Crystal & Space group & Case & Theory & Result \\
\hline
Pb$_{2}$SnHgS$_{4}$ & P2/m & on the lattice of Pb2SnHgSe4 & PBEsol & density of states within about 0.2 eV of the Fermi level 0.106 states/eV per atom \\
Ni$_{2}$AuCuIn$_{2}$ & P-6m2 & - & r2SCAN & density of states within about 0.2 eV of the Fermi level 0.493 states/eV per atom \\
Co4PtPd2Ni3 & P4mm & at 5 GPa & PBEsol & density of states within about 0.2 eV of the Fermi level 1.288 states/eV per atom; spin polarisation near the Fermi level -69.73 %; largest spin moment on one atom 1.844 μB \\
AgSn & R-3m & - & r2SCAN & density of states within about 0.2 eV of the Fermi level 0.318 states/eV per atom; mean Fermi velocity 13.16 10⁵ m/s; energy relative to the CsCl type structure -81.61 meV/atom \\